Compound, System, Functional, Remark, Result
GaP (gallium(III) phosphide), "Ge_P center, Δμi = 0 for all elements, relative to the elemental phases", rev-vdW-DF2 with HSE06 band edges, not checked against measurements, formation energy with Fermi level in mid gap 1.21 eV; most stable charge with Fermi level in mid gap -1 e
"amorphous mixed oxide of indium, gallium and zinc in the atomic proportions 2:1:1", "Zn atom (bonded to 4 O; 3.16 Å from the defect) at an O vacancy (charge +2; the missing O was bonded to 2 In and 1 Zn; nearest metals In at 2.2 Å, Zn at 2.4 Å, In at 2.4 Å, In at 3.1 Å and Zn at 3.2 Å)", r2SCAN, "not checked against measurements; a learned potential made the glass; without the cell's charged background, about 0.2 eV higher per unit of positive charge; with the core hole its sign may differ", initial-state Zn 1s binding-energy shift (relative to its element's mean in the defect-free film) 0.52 eV; initial-state Zn 1s binding-energy shift (relative to the same atom without the defect) 0.00 eV
aqueous [SnCl5(H2O)]⁻, "octahedral, singlet", B3LYP-D4/C-PCM with no outer waters, -, highest harmonic wavenumber 3787 cm-1
pristine Cu(100), "C atom (in C3H9Si; bonded to 3 H and Si; one of 3 alike) of the adsorbed product of the step SiMe3(NMe2) → SiMe3* + NMe2*, adsorbate coverage of 0.99 per nm²", r²SCAN ΔSCF on r²SCAN+rVV10 geometries, not checked against measurements; the product may have lower forms, "core-level C 1s binding-energy shift (relative to C bonded to 3 H and Si in gaseous SiMe3(NMe2), after adding the adsorbate-free surface's work function) -1.34 eV; initial-state part of the C 1s shift (relative to C bonded to 3 H and Si in gaseous SiMe3(NMe2), after adding the adsorbate-free surface's work function) 0.95 eV; final-state (screening) part of the C 1s shift (relative to C bonded to 3 H and Si in gaseous SiMe3(NMe2), after adding the adsorbate-free surface's work function) -2.29 eV"
"β-Si₃N₄(0001) with mixed OH/NH termination (6.0 and 6.0 groups per nm², respectively)", "reaction Ru(tmm)(CO)3 → Ru(tmm)(CO)2* + CO (Ru(tmm)(CO)3 = tricarbonyl(trimethylenemethane)ruthenium) at a full inhibitor layer of bis(dimethylamino)dimethylsilane (bound by SiMe2(NMe2)2 + H* → SiC4H12N* + C2H7N; 2.0 per nm²), less one molecule per cell,, 1.50 nm² supercell, gas pressure 10 Pa", transition-state theory on rev-vdW-DF2//r²SCAN+rVV10, not checked against measurements; the reference layer relaxed to a lower form; the slab has a lower form; with estimated vibrations, "log10 of the net rate per site in s⁻¹, ignoring competing reactions (150 °C) -13.6; log10 of the net rate per site in s⁻¹, ignoring competing reactions (250 °C) -11.0; log10 of the net rate per site in s⁻¹, ignoring competing reactions (350 °C) -9.2"
a-TiO₂ with a surface OH coverage of 4.1 per nm², "reaction O-H* + MoO2Cl2 → O-MoO2Cl* + HCl at a full inhibitor layer of 3-hexyne (bound by hexyne + H* → C6H11*; 2.7 per nm²), 1.46 nm² of surface per supercell", optB88-vdW//r²SCAN+rVV10, not checked against measurements; an unconfirmed saddle; one patch of a glass that a learned potential made, "transition-state energy (relative to the separated reactants) -0.56 eV; activation barrier (from the adsorbed state) 0.13 eV; shift of the transition-state energy by the inhibitor (inhibited less uninhibited surface, each at its best site) 0.22 eV"
SiH₃-covered Co/Si-terminated CoSi₂(110), slab area 1.21 × 10⁻¹⁴ cm² per cell, rev-vdW-DF2, -, work function (0.8 per nm²) 4.92 eV; mean Bader charge per adsorbate (0.8 per nm²) 0.01 e; work function (2.5 per nm²) 4.67 eV; mean Bader charge per adsorbate (2.5 per nm²) 0.00 e; work function (3.3 per nm²) 4.58 eV; mean Bader charge per adsorbate (3.3 per nm²) 0.00 e
clean TiN (100) facet, "reaction HfCl4 → HfCl3* + Cl* at a full inhibitor layer of bis(dimethylamino)dimethylsilane (bound by SiMe2(NMe2)2 → SiC4H12N* + C2H6N*; 1.1 per nm²), 1.78 nm² of surface per supercell", r²SCAN+rVV10, -, reacting Hf-Cl distance at the transition state 3.46 Å; reacting Hf-Ti distance at the transition state 3.20 Å; reacting Cl-Ti distance at the transition state 2.63 Å